Simulation summary

Compound; Space group; Theory; Remark; Result
Rb2RhSe2; Immm; HSE06; -; largest sphere-integrated Rh moment magnitude 0.69 Bohr magnetons
Zr2Ac5O12; C2/m; HSE06; -; largest sphere-integrated O moment magnitude 0.20 Bohr magnetons
NH4NiPO4·H2O; Pmn21; HSE06; -; largest sphere-integrated Ni moment magnitude 1.73 Bohr magnetons
Rb3AcF7; Cm; HSE06; -; largest sphere-integrated F moment magnitude 0.24 Bohr magnetons
FeSm2LiO6; R-3; HSE06; 4f moments left out; largest sphere-integrated Fe moment magnitude 2.66 Bohr magnetons
MnBi2Ba3O9; P-3m1; HSE06; -; largest sphere-integrated Mn moment magnitude 3.30 Bohr magnetons
FeAgFr2F6; Fm-3m; HSE06; -; largest sphere-integrated Fe moment magnitude 4.12 Bohr magnetons
Mn3O4F2; P-1; HSE06; -; largest sphere-integrated Mn moment magnitude 3.39 Bohr magnetons
IrO5P; C2/c; HSE06; -; "largest sphere-integrated Ir moment magnitude 0.50 Bohr magnetons; largest sphere-integrated O moment magnitude 0.26 Bohr magnetons"
CuV2P4O14; P21/c; HSE06; -; "largest sphere-integrated V moment magnitude 1.53 Bohr magnetons; largest sphere-integrated Cu moment magnitude 0.76 Bohr magnetons"
KMn(SO4)2; P-1; HSE06; -; largest sphere-integrated Mn moment magnitude 3.36 Bohr magnetons
FeNbO4; Pna21; HSE06; -; largest sphere-integrated Fe moment magnitude 3.95 Bohr magnetons